1. F3MoNa3O3 (R3), -4.5% biaxial strain in the (0001) plane: PET-OMat-S (machine-learned potential) energy relative to the unstrained cell 16.71 meV/atom, mean in-plane stress, positive in tension -4.899 GPa